Computed values

r2SCAN+rVV10 run on Fm-3m Pt(100) on Pm-3m LuMg(100) finished: ideal work of separation (W_sep) = 5.51 J m-2, shortest interfacial contact distance = 2.49 angstrom, contact potential difference = 2.60 eV
r2SCAN+rVV10 run on CuTe(001) (Pmmn)/TiSi(001) (Pnma), fit 2 finished: ideal work of separation (W_sep) = 0.852 J m-2, shortest interfacial contact distance = 2.70 angstrom, contact potential difference = 0.831 eV